Q: What does DFT-r2SCAN give for HfRuIrGa intermetallic [F-43m, cubic]?
A: The wavelength (dip in reflectance) is 450 nm and the reflectance (dip in reflectance) is 41 %.

Q: What does DFT-r2SCAN give for the scandium nitride Sc6N5 [C2/m, monoclinic]?
A: The interband ε2 (3 eV) is 4.6 and the interband ε2 (5 eV) is 5.1.

Task: estimate the DFT-r2SCAN result for Cs2YbBr2F2 [I4/mmm, tetragonal].
Answer: r2SCAN gap without the coupling 0.68 eV

Task: estimate the r2SCAN+U result for the barium nickel oxide Ba2Ni3O8 [C2/m, monoclinic].
Answer: shear modulus 40.3 GPa, Young's modulus 109 GPa, Poisson ratio 0.35, density 5.65 g/cm³, hydrostatic bulk modulus 119 GPa and universal anisotropy index 2.2

Task: estimate the DFT-r2SCAN result for Y6Pd2Zn intermetallic [Immm, orthorhombic].
Answer: reflectance (450 nm) 53 %, reflectance (550 nm) 56 %, reflectance (633 nm) 56 % and reflectance (650 nm) 56 %

Task: estimate the DFT-r2SCAN result for Ta5WMn4 [P4/mmm].
Answer: bulk modulus 253 GPa

Task: estimate the DFT-r2SCAN result for the lutetium nickel boride Lu3Ni7B2 [P6_3/mmc, hexagonal].
Answer: formation energy -0.54 eV/atom

Q: What does DFT-r2SCAN give for La2Ni4Sb3P [P-4m2, tetragonal]?
A: The plasma frequency is 3.52 eV, the rms Fermi velocity is 5.01 ×10⁵ m/s, the resistivity times mean free path is 20.9 ×10⁻¹⁶ Ω m², the lowest plasma frequency is 2.48 eV, the highest plasma frequency is 3.94 eV and the resistivity times mean free path along best axis is 16.5 ×10⁻¹⁶ Ω m².